Computed values

Calculations on Mg2SnSe4 (Fd-3m, #227) with HSE06 yield a calculated lowest direct bandgap of 0.499 eV.